DFT results

| Formula | Symmetry | Functional | Remark | Formation enthalpy [eV/atom] |
|---|---|---|---|---|
| Pt4CuAl3 | Fmmm | r2SCAN | - | -0.9 |
| BaCdBiF | P4/nmm | rev-vdW-DF2 | doubtful: it includes the strain energy of another functional's geometry | -1.8 |